Formula; Symmetry; Theory; Result
tetragonal YRu2Cu2C; P4/mmm, No. 123; PBEsol; formation energy -0.09 eV atom⁻¹
IrPtSi2; Pmn21; SevenNet-l3i5 (machine-learned potential); formation energy -0.67 eV atom⁻¹
MgTaIrZn; F-43m; HSE06; "calculated minimum direct energy gap 1.266 eV; m_h* (harmonic average over directions) 0.522 m₀; G_VRH 69.18 GPa; Young's modulus (Voigt–Reuss–Hill average) 183.9 GPa; C11 221.5 GPa; C12 157.9 GPa"
SiGeO4; Pnc2; PBEsol; "lowest optical-branch frequency at the BZ center (negative for an imaginary mode) 231.8 cm⁻¹; mean electronic dielectric constant ε_∞ 4.014; mean long-wavelength refractive index 2.003"